Calculations on rhombohedral Sr₂NBr(0001) deposited on zircon-type ZrSiO₄(100) with r2SCAN+rVV10 yield a work of separation of 0.186 J m⁻², a smallest cross-interface atomic separation of 3.07 Å and an interfacial dipole shift of -0.222 eV.

Calculations on monoclinic ScTaO₄(110) deposited on β-K₂SO₄(010) with r2SCAN+rVV10 yield a work of separation of 0.761 J m⁻², a smallest cross-interface atomic separation of 2.19 Å and an interfacial dipole shift of 0.724 eV.

Calculations on cubic MgSe(100) deposited on tetragonal Bi₂O₂Se(101) with r2SCAN+rVV10 yield a work of separation of 0.491 J m⁻², a smallest cross-interface atomic separation of 1.98 Å and an interfacial dipole shift of 0.911 eV.

Calculations on tetragonal AlInAs₂(001) [zincblende (100)] deposited on tetragonal PrOBr(001) with r2SCAN+rVV10 yield a work of separation of 0.417 J m⁻², a smallest cross-interface atomic separation of 3.07 Å and an interfacial dipole shift of 0.197 eV.

With r2SCAN+rVV10, we obtain for L21 Co₂FeAl(110) deposited on cubic NaCl(100), coincidence cell 3 (remark: this method failed a lab check: work of separation) a work of separation of 0.327 J m⁻².

With r2SCAN+rVV10, we obtain for β-Mo₂N(100) deposited on hexagonal ZnS(10-10) [4H polytype] (remark: this method failed a lab check: work of separation) a work of separation of 1.17 J m⁻².

Calculations on cubic NaCl(100) deposited on hexagonal CuAlO₂(10-10) with r2SCAN+rVV10 yield a work of separation of 0.288 J m⁻², a smallest cross-interface atomic separation of 2.71 Å and an interfacial dipole shift of -0.677 eV.

With r2SCAN+rVV10, we obtain for I-42d CuAlS2(101) on Fm-3m Ba2MgWO6(110) a work of separation of 0.806 J m⁻², a smallest cross-interface atomic separation of 1.77 Å and an interfacial dipole shift of 1.97 eV.